* clean Ru(0001), reaction MoO2Cl2 → MoO2Cl* + Cl* at a full inhibitor layer of acetic acid (bound by AcOH → C2H3O2* + ½ H2; 7.6 per nm²), 1.57 nm² supercell, gas pressure 10 Pa: transition-state theory on rev-vdW-DF2//r2SCAN+rVV10 (remark: not checked against measurements; the adsorbed precursor is ionized, so this holds only at about one per cell; the inhibitors move aside, over an unknown barrier; the product can fall back, so it assumes a further step that takes 1 s; with estimated vibrations) common logarithm of the net per-site reaction rate in s⁻¹ at 250 °C, competition from other reactions ignored -17.7, common logarithm of the net per-site reaction rate in s⁻¹ at 400 °C, competition from other reactions ignored -16.8, common logarithm of the net per-site reaction rate in s⁻¹ at 550 °C, competition from other reactions ignored -16.2
* clean Mo(110), reaction MoCl5 → MoCl4* + Cl* at a full inhibitor layer of benzenethiol (bound by PhSH → C6H5* + S* + ½ H2; 2.0 per nm²), 1.54 nm² supercell, gas pressure 10 Pa: transition-state theory on r2SCAN+rVV10 (remark: not checked against measurements; an upper limit; other bonds change too; the inhibitors move aside, over an unknown barrier; with estimated vibrations) common logarithm of the net per-site reaction rate in s⁻¹ at 250 °C, competition from other reactions ignored 4.1, common logarithm of the net per-site reaction rate in s⁻¹ at 400 °C, competition from other reactions ignored 4.1, common logarithm of the net per-site reaction rate in s⁻¹ at 550 °C, competition from other reactions ignored 4.0
* OH-terminated amorphous HfO₂ (6.7 OH nm⁻²), reaction O-H* + HfCp2Cl2 → O-Hf(C5H5)Cl2* + CpH (HfCp2Cl2 = dichlorobis(cyclopentadienyl)hafnium) at a full inhibitor layer of (dimethylamino)trimethylsilane (bound by SiMe3(NMe2) + H* → SiC3H9* + C2H7N; 2.5 per nm²), 1.19 nm² supercell, gas pressure 10 Pa: transition-state theory on ωB97M-V//r2SCAN+rVV10 (remark: not checked against measurements; from a constrained structure, not a true saddle; one patch of a glass that a learned potential made; other bonds change too; with estimated vibrations) common logarithm of the net per-site reaction rate in s⁻¹ at 150 °C, competition from other reactions ignored -25.6, common logarithm of the net per-site reaction rate in s⁻¹ at 250 °C, competition from other reactions ignored -21.1, common logarithm of the net per-site reaction rate in s⁻¹ at 350 °C, competition from other reactions ignored -18.1
* bare W(110), reaction [S]* + SiH(NMe2)3 → NMe2* + [S]SiH(NMe2)2* (SiH(NMe2)3 = tris(dimethylamino)silane) at a full inhibitor layer of butanethiol (bound by BuSH → C4H9* + S* + ½ H2; 2.7 per nm²), 1.48 nm² cell, gas at 10 Pa: transition-state theory on rev-vdW-DF2//r2SCAN+rVV10 (remark: not checked against measurements; an unconfirmed saddle; the product can fall back, so it assumes a further step that takes 1 s; the separated products may be too high; with estimated vibrations) common logarithm of the net per-site reaction rate in s⁻¹ at 150 °C, competition from other reactions ignored -31.0, common logarithm of the net per-site reaction rate in s⁻¹ at 250 °C, competition from other reactions ignored -27.3, common logarithm of the net per-site reaction rate in s⁻¹ at 350 °C, competition from other reactions ignored -25.6
* amorphous Si₃N₄ film surface with NH₂ and NH site densities of 4.3 and 4.3 nm⁻², respectively, reaction N-H* + HfCp(OMe)3 → N-Hf(C5H5)(OMe)2* + MeOH (HfCp(OMe)3 = (cyclopentadienyl)trimethoxohafnium) at a full inhibitor layer of acetic acid (bound by AcOH + NH2* → C2H3O2* + NH3; 4.3 per nm²), 1.16 nm² supercell, gas pressure 10 Pa: transition-state theory on ωB97M-V//r2SCAN+rVV10 (remark: not checked against measurements; its edge-sharing tetrahedra may be unusually reactive; one patch of a glass that a learned potential made; the slab has a lower form; with estimated vibrations) common logarithm of the net per-site reaction rate in s⁻¹ at 150 °C, competition from other reactions ignored -12.4, common logarithm of the net per-site reaction rate in s⁻¹ at 250 °C, competition from other reactions ignored -11.4, common logarithm of the net per-site reaction rate in s⁻¹ at 350 °C, competition from other reactions ignored -10.7
* OH-terminated amorphous SiO₂ (4.1 OH nm⁻²), reaction O-H* + Ru(EtCp)2 → O-Ru(EtCp)* + EtCpH (Ru(EtCp)2 = bis(ethylcyclopentadienyl)ruthenium) at a full inhibitor layer of acetylacetone (enol) (bound by Hacac → C5H7O2* + H*; 0.7 per nm²), 1.45 nm² supercell, gas pressure 10 Pa: transition-state theory on rev-vdW-DF2//r2SCAN+rVV10 (remark: not checked against measurements; one patch of a glass that a learned potential made; the product can fall back, so it assumes a further step that takes 1 s; the slab has a lower form; with estimated vibrations) common logarithm of the net per-site reaction rate in s⁻¹ at 150 °C, competition from other reactions ignored -15.6, common logarithm of the net per-site reaction rate in s⁻¹ at 250 °C, competition from other reactions ignored -14.9, common logarithm of the net per-site reaction rate in s⁻¹ at 350 °C, competition from other reactions ignored -13.5
* amorphous Ta2O5 with 4.7 OH per nm², reaction O-H* + HfCl4 → O-HfCl3* + HCl at a full inhibitor layer of bis(dimethylamino)dimethylsilane (bound by SiMe2(NMe2)2 + H* → SiC4H12N* + C2H7N; 3.1 per nm²), 1.27 nm² cell, gas at 10 Pa: transition-state theory on ωB97M-V//r2SCAN+rVV10 (remark: not checked against measurements; an unconfirmed saddle; one patch of a glass that a learned potential made; the separated products may be too high; the slab has a lower form; with estimated vibrations) common logarithm of the net per-site reaction rate in s⁻¹ at 150 °C, competition from other reactions ignored -8.2, common logarithm of the net per-site reaction rate in s⁻¹ at 250 °C, competition from other reactions ignored -7.0, common logarithm of the net per-site reaction rate in s⁻¹ at 350 °C, competition from other reactions ignored -6.1
* clean TiN(100), reaction Ru(PhEt)(Et-chd) → Ru(PhEt)* + Et-chd* (Ru(PhEt)(Et-chd) = (1-ethyl-1,4-cyclohexadiene)(ethylbenzene)ruthenium), 1.16 nm² supercell, gas pressure 10 Pa: transition-state theory on r2SCAN+rVV10 (remark: this method missed its lab check on sticking probabilities; a by-product's leaving isn't counted; a lower path may exist; a lower, reacted state exists; crowded by its periodic images; other bonds change too; the saddle may be that of another motion) common logarithm of the net per-site reaction rate in s⁻¹ at 150 °C, competition from other reactions ignored -3.4, common logarithm of the net per-site reaction rate in s⁻¹ at 250 °C, competition from other reactions ignored -2.8, common logarithm of the net per-site reaction rate in s⁻¹ at 350 °C, competition from other reactions ignored -2.5, common logarithm of the net per-site reaction rate in s⁻¹ at 450 °C, competition from other reactions ignored -2.3
* OH-terminated amorphous Al₂O₃ (7.2 OH nm⁻²), reaction O-H* + MoO2Cl2 → O-MoO2Cl* + HCl at a full inhibitor layer of ethanethiol (bound by EtSH + OH* → C2H5S* + H2O; 4.5 per nm²), 1.11 nm² supercell, gas pressure 10 Pa: transition-state theory on rev-vdW-DF2//r2SCAN+rVV10 (remark: not checked against measurements; an unconfirmed saddle; one patch of a glass that a learned potential made; the separated products may be too high; the slab has a lower form; with estimated vibrations) common logarithm of the net per-site reaction rate in s⁻¹ at 250 °C, competition from other reactions ignored -8.2, common logarithm of the net per-site reaction rate in s⁻¹ at 400 °C, competition from other reactions ignored -6.7, common logarithm of the net per-site reaction rate in s⁻¹ at 550 °C, competition from other reactions ignored -5.8
* Si(100)-(2×1), with one Cl on each dimer atom, reaction Cl* + PH3 → PH2* + HCl, 1.18 nm² cell, gas at 10 Pa: transition-state theory on optB88-vdW//r2SCAN+rVV10 (remark: r2SCAN+rVV10 missed its lab check on sticking probabilities) common logarithm of the net per-site reaction rate in s⁻¹ at 150 °C, competition from other reactions ignored -8.7, common logarithm of the net per-site reaction rate in s⁻¹ at 250 °C, competition from other reactions ignored -6.8, common logarithm of the net per-site reaction rate in s⁻¹ at 350 °C, competition from other reactions ignored -5.6, common logarithm of the net per-site reaction rate in s⁻¹ at 450 °C, competition from other reactions ignored -4.6
* clean Cu(111), reaction MoCl5 → MoCl4* + Cl*, 0.88 nm² supercell, gas pressure 10 Pa: transition-state theory on optB88-vdW//r2SCAN+rVV10 (remark: r2SCAN+rVV10 missed its lab check on sticking probabilities; the product can fall back, so it assumes a further step that takes 1 s) common logarithm of the net per-site reaction rate in s⁻¹ at 150 °C, competition from other reactions ignored 2.0, common logarithm of the net per-site reaction rate in s⁻¹ at 250 °C, competition from other reactions ignored 1.6, common logarithm of the net per-site reaction rate in s⁻¹ at 350 °C, competition from other reactions ignored 1.3, common logarithm of the net per-site reaction rate in s⁻¹ at 450 °C, competition from other reactions ignored 1.1
* OH-terminated amorphous TiO₂ (4.1 OH nm⁻²), reaction O-H* + HfCp2Cl2 → O-Hf(C5H5)Cl2* + CpH (with further changes of bonds; HfCp2Cl2 = dichlorobis(cyclopentadienyl)hafnium), 1.46 nm² supercell, gas pressure 10 Pa: transition-state theory on optB88-vdW//r2SCAN+rVV10 (remark: r2SCAN+rVV10 missed its lab check on sticking probabilities; one patch of a glass that a learned potential made; other bonds change too; with estimated vibrations) common logarithm of the net per-site reaction rate in s⁻¹ at 150 °C, competition from other reactions ignored 4.0, common logarithm of the net per-site reaction rate in s⁻¹ at 250 °C, competition from other reactions ignored 4.0, common logarithm of the net per-site reaction rate in s⁻¹ at 350 °C, competition from other reactions ignored 3.4, common logarithm of the net per-site reaction rate in s⁻¹ at 450 °C, competition from other reactions ignored 2.7
* clean Pt(111), reaction HfCl4 → HfCl3* + Cl* at a full inhibitor layer of bis(dimethylamino)dimethylsilane (bound by SiMe2(NMe2)2 → SiC6H17N2* + ½ H2; 1.2 per nm²), 1.67 nm² supercell, gas pressure 10 Pa: transition-state theory on rev-vdW-DF2//r2SCAN+rVV10 (remark: not checked against measurements; the product can fall back, so it assumes a further step that takes 1 s; with estimated vibrations) common logarithm of the net per-site reaction rate in s⁻¹ at 150 °C, competition from other reactions ignored -3.4, common logarithm of the net per-site reaction rate in s⁻¹ at 250 °C, competition from other reactions ignored -2.6, common logarithm of the net per-site reaction rate in s⁻¹ at 350 °C, competition from other reactions ignored -2.0